{"formula": "SiH2OC(CH3)(CHC(CH3)(O)) adsorbed on Co/Si-terminated CoSi(100)", "xc": "rev-vdW-DF2", "remark": "this method missed its lab check", "formation energy (against CH4(g), H2O(g), SiH4(g) and H2(g)) [eV]": 2.02}
{"formula": "aluminum (110) surface, bare before adsorption, with 1.1 × 10¹⁴ F atoms/cm² adsorbed", "case": "reaction 1/2 F2(g) → F(surface), 0.90 nm^2 surface supercell", "xc": "r²SCAN+rVV10", "remark": "this method missed its lab check", "mean reaction energy (from zero up to this coverage) [eV]": -4.56}
{"formula": "HfZrO4", "sg": "P21", "case": "N on O's site, an ordered alloy, on the 2a site with 2 Zr + 1 Hf + 1 O neighbours at a mean 2.21 Å", "xc": "DD-RSH-CAM", "remark": "this method missed its lab check on levels", "zero phonon line (electron capture at charge 0) [eV]": 3.81, "relaxation energy (electron capture at charge 0) [eV]": 1.28, "mean phonon energy (electron capture at charge 0) [meV]": 55, "lower bound on the Huang Rhys factor (electron capture at charge 0)": 23.1, "classical barrier to nonradiative capture (electron capture at charge 0) [eV]": 1.25, "emission peak if radiative (electron capture at charge 0) [eV]": 2.53}
{"formula": "SiH2Cl2 adsorbed on bare InP(110)", "case": "coverage 0.68 per nm², intact", "xc": "ωB97M-V//r²SCAN+rVV10", "remark": "the same calculation in r2SCAN+rVV10 missed its lab check; at best metastable, as a reacted form is lower in r2SCAN+rVV10", "adsorption energy (negative if bound) [eV]": -0.75}
{"formula": "Ga vacancy near the interface of amorphous Al2O3 on amorphous InGaZnO4", "case": "a-InGaZnO4 side of interface 1, d = 0.4 Å", "xc": "r2SCAN", "remark": "one site in one model; one charge is only metastable; the glass itself may hold the carrier; includes a wider rearrangement of the stack; the same calculation in HSE06 missed its lab check", "transition level above valence band of amorphous InGaZnO4 (+2/+1) [eV]": -0.39}
{"formula": "gas-phase dissociative electron attachment e⁻ + MoCpH(CO) → MoCp(CO)⁻ + H", "xc": "PBE0-D3(BJ)//ωB97X-D3(BJ)", "remark": "not checked against measurements; a ground state's spin is unsure", "thermochemical threshold energy at 0 K [eV]": 1.82}
{"formula": "gas-phase reaction Hf(CH3O)(MeCp)2(CH3) + Si(NH2)4 → Hf(NHSi(NH2)3)(CH3O)(MeCp)2 + CH4", "case": "second reactant: a molecular model of an amino group; surface modeled: silicon nitride", "xc": "transition-state theory with Eckart tunneling on PW6B95-D3(BJ)//ωB97X-D3(BJ)", "remark": "not checked against measurements", "log10 of the rate constant in cm³ molecule⁻¹ s⁻¹ (100 °C, high-pressure limit)": -25.8, "log10 of the rate constant in cm³ molecule⁻¹ s⁻¹ (200 °C, high-pressure limit)": -23.9, "log10 of the rate constant in cm³ molecule⁻¹ s⁻¹ (300 °C, high-pressure limit)": -22.6, "log10 of the rate constant in cm³ molecule⁻¹ s⁻¹ (400 °C, high-pressure limit)": -21.6}
{"formula": "isolated neutral B–Nb atom pair", "case": "zero of energy at infinitely separated atoms, lowest electronic state obtained", "xc": "scalar-relativistic LDA", "remark": "not checked against measurements", "interaction energy (0.125 Å apart) [eV]": 9536.8, "interaction energy (0.15 Å apart) [eV]": 6884.9, "interaction energy (0.2 Å apart) [eV]": 4015.9, "interaction energy (0.25 Å apart) [eV]": 2604.7, "interaction energy (0.3 Å apart) [eV]": 1760.6, "interaction energy (0.35 Å apart) [eV]": 1210.5}
{"formula": "fcc Cu bicrystal with an asymmetric 52.2° Σ75 boundary (3 -4 0)∥(2 -11 10) and interstitial S at the boundary", "case": "site at rank 45 of 62 in descending stability according to a machine-learned interatomic potential, solute atoms per area 1.04 nm⁻²", "xc": "r2SCAN", "remark": "the solute changed the boundary's structure", "shortest S-Cu distance [Å]": 2.30, "Bader charge of the S solute [e]": -0.78, "Voronoi volume of the S solute [Å³]": 11.5}
{"formula": "the aqueous equilibrium [Cd(H2O)7]²⁺ + C2H2N3⁻ ⇌ [Cd(C2H2N3)(H2O)5]⁺ + 2 H2O", "case": "ligand, in any protonation state: 1,2,4-triazole", "xc": "ωB97M-V/SMD//B3LYP-D4 with no outer waters", "remark": "this method missed its lab check; the method's mean absolute error on like measurements is 8.1 log units", "log10 of the binding constant at 25 °C": 9.3, "standard Gibbs energy of reaction at 25 °C [kJ/mol]": -53.2}
{"formula": "clean TiN(100) slab", "case": "N atom (bonded to 2 C and Ta; N-C 1.44 to 1.46 Å, N-Ta 2.05 Å) of intact adsorbed Ta(NMe2)5, at a coverage of 0.86/nm²", "xc": "r²SCAN ΔSCF on r²SCAN+rVV10 geometries", "remark": "not checked against measurements", "initial-state part of the N 1s shift (relative to N bonded to 2 C and Ta in gaseous Ta(NMe2)5, 1.45, 1.45 and 2.04 Å from its heavy neighbours, after adding the adsorbate-free surface's work function) [eV]": 0.56}
{"formula": "amorphous SiO2 at a free-OH density of 1.4 nm⁻²", "case": "ligand transfer O* + Hacac → O-H* + acac*, which hands acac to a top Si atom (originally bonded to 4 O), 1.45 nm^2 surface supercell", "xc": "HSE06-D3(BJ)//r²SCAN+rVV10", "remark": "not checked against measurements; a higher saddle may lie on the way; a lower path may exist; one patch of a glass that a learned potential made; the barrier may be largely the molecule's release from another site; the site is in a strained three-membered ring; the surface is metastable, as it has a lower form", "activation barrier (from the adsorbed state) [eV]": 1.74, "transition-state energy (relative to the separated reactants) [eV]": 0.12, "reverse barrier [eV]": 1.32}
{"formula": "CoHfP", "sg": "Pnma", "case": "r²SCAN geometry, b < a < c setting", "xc": "r²SCAN + SOC", "remark": "its Fermi surface is small, so slight doping could change this greatly", "mean Fermi velocity [×10⁵ m/s]": 2.53}
{"formula": "one Fe atom on free-standing monolayer h-BN with a divacancy", "xc": "rev-vdW-DF2 on r²SCAN+rVV10 geometries", "remark": "the same calculation in r2SCAN+rVV10 missed its lab check", "binding energy (at its deepest site, against the free atom, positive if bound) [eV]": 7.42, "energy relative to the free atom (at the transition state for passing through) [eV]": -7.20, "energy relative to an adatom on the pristine sheet (at its deepest site) [eV]": -7.13, "energy relative to an adatom on the pristine sheet (at the transition state for passing through) [eV]": -6.91}
{"formula": "Cu3Au-type Pt3Ti", "lab value": "a = 3.898 Å (L1_2, 298 K)", "xc": "PBEsol", "lattice constant a [Å]": 3.899}
{"formula": "gaseous MgCl(OH)", "case": "name: chloro(hydroxo)magnesium", "xc": "ωB97M-V without VV10//ωB97X-D3(BJ)", "dipole moment [D]": 1.99}